LAK gives N2VW (space group Pmm2) ([001] axis strained uniaxially by -0.8%) a calculated band gap of 0.00 eV. HSE06@PBE predicts that marcasite-type ruthenium diphosphide (space group Pnnm) (+1.5% (100) biaxial strain) has a calculated band gap of 1.05 eV. Experimentally, unstrained RuP2 (Pnnm) has an optical gap of 0.8 eV (298 K). HSE06@PBE predicts that Al2GaInO6 (space group Cm) (sheared by +2.25% between the [001] and [010] axes) has a calculated band gap of 3.86 eV. DFT-PBE predicts that CdCu2O3 (space group Cm) has a calculated band gap of 0.00 eV.